Calculated properties

beta-gallium oxide, point defect Nb_Ga, charge +1, spin 1/2, on the Ga site with 6 O at a mean 2.00 Å, about Cs symmetry, nucleus: Nb with 6 O at 1.97 to 2.14 Å, part of the defect and with the most spin
functional: PBEsol on HSE06 geometries
remark: transition-metal guests' couplings missed their lab check; the orbital term is left out, and may be large
axial part (A∥ − A_iso)/2 of the niobium-93 hyperfine tensor: -95.1 MHz

Si(100)-(2×1):I with one I per dimer atom, etch step (*Si)2(*SiI)SiI + HF(g) → (*Si)2SiIF + *SiHI (HF breaking the Si-Si dimer bond), A_cell = 1.18 nm²
functional: transition-state theory on r2SCAN+rVV10
remark: this method missed its lab check on barriers; a higher saddle may lie on the way; a lower path may exist; includes the strain of a crowded layer
log10(r/s⁻¹) for barrier crossing per vacant site from the gas at 1 Torr and 25 °C: -31.7
log10(r/s⁻¹) for barrier crossing per vacant site from the gas at 1 Torr and 250 °C: -16.8
log10(r/s⁻¹) for barrier crossing per vacant site from the gas at 1 Torr and 600 °C: -8.8
common logarithm of the rate coefficient in s⁻¹ for crossing the barrier from the adsorbed state at 25 °C: -26.7
common logarithm of the rate coefficient in s⁻¹ for crossing the barrier from the adsorbed state at 250 °C: -10.4

adsorbate-free β-phase Mo2N(001), ordered monolayer of the thiol C4H10S (R-SH → RS* + ½ H2, R = butyl), 3.69 × 10¹⁴ molecules/cm², 2 per cell
functional: rev-vdW-DF2
remark: not checked against measurements; r2SCAN+rVV10's magnetism here may be an artefact
work function of the bare surface: 4.14 eV

the reaction Rh(acac)(cod)* → Rh(CH3C(O)CHC(CH2)O)(cod)* + H* on Rh(111) precovered with 4.5 C2H5 per nm², 1.57 nm² cell, acac: acetylacetonate, cod: 1,5-cyclooctadiene
functional: harmonic transition-state theory on RPBE//rev-vdW-DF2
remark: may be too fast, as any rise to the separated fragments isn't counted; the reactant is unbound in this method, so this means little
log10 of the rate constant of the forward reaction in s⁻¹ at 200 °C: -5.2
log10 of the rate constant of the forward reaction in s⁻¹ at 300 °C: -2.1
log10 of the rate constant of the forward reaction in s⁻¹ at 400 °C: 0.1